MS0 gives Sc2FeRu in P4/mmm (remark: doubtful: the cell and its end members may not have kept one structure) an energy of mixing from ScFe and ScRu in the Pm-3m structure of -65.85 meV/atom.